First-principles data

When Zn4S2SeTe (Pm) is calculated with r²SCAN+D3(BJ), the direction-averaged hole mass m$_{h}$ (harmonic mean) is 0.355 m0.